First-principles data

amorphous InGaZnO₄ generated with a cooling rate of 270 K/ps, O atom (bonded to 1 In, 1 Ga and 1 Zn; 1.74 Å from the defect) at interstitial H (charge +1; as a hydroxyl; nearest metals Ga at 2.3 Å, Ga at 2.7 Å, Zn at 2.7 Å, In at 2.8 Å and Zn at 3.0 Å) / HSE06 on r²SCAN geometries (remark: such values missed their lab check; a learned potential made the glass) / ¹⁷O QCC (C_Q): -4.27 MHz